Calculated properties

crystal & system & functional & remark & result \\
\hline
the reaction 2/3 Rh(s) + Rh(hfac)(CO)2(g) → 5/3 RhF3(s) + 5 C(s) + 2 CO2(g) + HF(g) & hfac: hexafluoroacetylacetonate & RPBE//rev-vdW-DF2 & this method missed its lab check, putting depositions too far uphill & ΔE$_{el}$ for the reaction -0.99 eV; Δ$_r$G at 200 °C, p$_i$ = 1 bar for every gas -1.88 eV; Δ$_r$G at 300 °C, p$_i$ = 1 bar for every gas -2.05 eV; Δ$_r$G at 400 °C, p$_i$ = 1 bar for every gas -2.21 eV \\
gaseous Ru(CO)3(NCMe) & name: (acetonitrile)tricarbonylruthenium & G0W0@ωB97X-D3(BJ)//ωB97X-D3(BJ) & not checked against measurements & IE of occupied level 1, numbered from the top with degenerate levels merged 7.2 eV; IE of occupied level 2, numbered from the top with degenerate levels merged 7.4 eV; IE of occupied level 3, numbered from the top with degenerate levels merged 8.0 eV; IE of occupied level 4, numbered from the top with degenerate levels merged 8.9 eV; IE of occupied level 5, numbered from the top with degenerate levels merged 13.5 eV; IE of occupied level 6, numbered from the top with degenerate levels merged 13.8 eV \\
perovskite SrTiO3 with 2 Nd for Sr and 2 Al for Ti in 8 formula units & one quasi-random cell, stress-free, space group Cm, pseudocubic axes a ≤ b ≤ c, single domain at 0 K and fixed strain & PBEsol & the same calculation in r2SCAN+rVV10 missed its lab check; functionals disagree on whether it's polar; the cell is polar, so this may be a frozen ferroelectric's response; omits the quantum motion that keeps real SrTiO3 non-polar & minimum eigenvalue of the total (electronic + ionic) dielectric tensor 100; second-largest principal static dielectric constant 145; maximum principal static relative permittivity 188 \\
W-for-Hf substitution at the (100)-plane 180° ferroelectric domain wall in o-phase (Pca2_1) HfO$_2$ & DW type: tetragonal pattern conserved with no polar-layer offset, charge: +2, defect position in nonpolar parent cell: (0, 0, 0), DW area per defect: 51 Å², DW motion: O stays in its cation tetrahedron & r2SCAN on r2SCAN+rVV10 geometries & not checked against measurements; depends on the cell's width & DW migration barrier, defect-free, same wall area 0.321 eV \\